Calculated properties

amorphous InGaZnO4 of low density (4.75 g/cm³), Ga atom (bonded to 4 O at 1.82 to 1.87 Å), defect-free, quenched sample 4; r²SCAN (remark: such values missed their lab check; a learned potential made the glass); ⁷¹Ga QCC (C_Q) 10.3 MHz; asymmetry ηQ of the quadrupole coupling tensor 0.27